Q: What does LDA give for GaAl2Li3O6 in No. 12 (remark: doubtful: it includes the strain energy of another functional's geometry)?
A: The mixing energy relative to LiAlO2 and LiGaO2 in the R-3m structure is 7.641 meV per atom.